{"compound": "gas-phase oxidative addition Cu(hfac) + Si2H6 → Cu(SiH3)2(hfac)", "system": "hfac: hexafluoroacetylacetonate", "method": "r²SCAN-D4//ωB97X-D3(BJ)", "remark": "the same calculation in ωB97M-V missed its lab check on transition metals' reaction enthalpies; the bond is only partly broken in the product", "reaction enthalpy at 298 K [kJ/mol]": -124.5}
{"compound": "ZnTe", "space_group": "F-43m", "system": "interstitial N", "method": "DD-RSH-CAM", "remark": "a lower state may be missing; this method missed its lab check", "highest stable charge [e]": 1, "lowest stable charge [e]": -3}